Computed values

Within r2SCAN on r2SCAN+rVV10 geometries, the adsorbed product of the step O-H* + Si(OEt)4 → O-Si(OEt)3* + EtOH on amorphous InGaZnO4 with 6.9 OH groups/nm² (surface coverage 0.86 nm⁻²) (remark: one small patch, and a learned potential made the glass; the surface is metastable, as it has a lower form; the product may have lower forms) is found to have a change in the vacuum energy level from the adsorbate-free to the adsorbate-covered surface of -0.10 eV.

B at an interstitial site in monoclinic HfO2 (chemical potentials referenced to the elemental phases) was studied in HSE06 (remark: a lower state may be missing; not checked against measurements), where its energy of defect formation with the Fermi level at the gap centre equals 0.35 eV, its preferred defect charge q with the electron chemical potential at mid-gap equals 3 e, its formation energy in the +3 charge state with the Fermi level at the valence band maximum equals -8.17 eV, its formation energy in the +1 charge state with the Fermi level at the valence band maximum equals -0.42 eV and its formation energy in the -1 charge state with the Fermi level at the valence band maximum equals 9.32 eV.

the reaction cyclo[CCCHCHCHCH]* → CCHCHCHCHC* on Ru/Si-terminated CsCl-type RuSi(110) was studied in harmonic transition-state theory on rev-vdW-DF2 (remark: this method missed its lab check on barriers), where its log10 kf(200 °C) in s⁻¹ equals 1.2, its log10 kf(300 °C) in s⁻¹ equals 3.2, its log10 kf(400 °C) in s⁻¹ equals 4.6 and its log10(k_rev/s⁻¹) at 300 °C equals 8.2.

Within HSE06+rVV10 on r2SCAN+rVV10 geometries, free-standing monolayer 1H-MoS2 with one S vacancy in the upper face, at 6% biaxial tension (in a periodic sheet of 80 atoms) is found to have a highest filled level relative to the vacuum (upper face) of -6.08 eV and a lowest empty level relative to the vacuum (upper face) of -5.24 eV.

Within detailed balance with unit sticking on r2SCAN+rVV10//rev-vdW-DF2, Al(MeCp) adsorbed on Al/Sc-terminated Al3Sc(111) (remark: the same calculation in rev-vdW-DF2 missed its lab check on binding energies) is found to have a base-10 logarithm of the desorption rate constant in s⁻¹ at 200 °C of -6.3, a base-10 logarithm of the desorption rate constant in s⁻¹ at 300 °C of -2.3 and a base-10 logarithm of the desorption rate constant in s⁻¹ at 400 °C of 0.4.

an isolated slab with 4 metal-atom layers built from bulk P42/nmc Hf0.5Zr0.5O2 in the (110) orientation (indexed on a 3.6 × 3.6 × 5.2 Å cell, Hf and Zr in alternate planes, in-plane lattice relaxed, with areas as cut, bare, held to its symmetry) was studied in LDA on r2SCAN+rVV10 geometries (remark: not checked against measurements), where its E_rel of the parent crystal (reference: bulk monoclinic P21/c) equals 84.7 meV per cation.

Within one-shot HSE06 on r2SCAN+rVV10 orbitals and geometries, a free-standing (-111) slab of monoclinic (P21/c) HfO2 with 6 cation layers (bare, doped with 1 La for Hf and 1 interstitial H per 44 Å² cell, dopants in the second cation layer) (remark: the same calculation in r2SCAN+rVV10 missed its lab check) is found to have a segregation energy relative to the film center (negative if favorable) of -0.111 eV per La.

A Ga atom (bonded to 5 O; 3.75 Å from the defect) at an O vacancy (charge 0; the missing O was bonded to 2 Ga and 1 Zn; nearest metals Ga at 1.6 Å, Ga at 1.8 Å, Zn at 2.5 Å, Ga at 3.0 Å and Ga at 3.3 Å) in amorphous Ga-Zn-O with Ga:Zn = 5:1 was studied in LAK on r2SCAN geometries (remark: such values missed their lab check; a learned potential made the glass), where its ⁷¹Ga quadrupole coupling C_Q (eQV_zz/h) equals -16.1 MHz.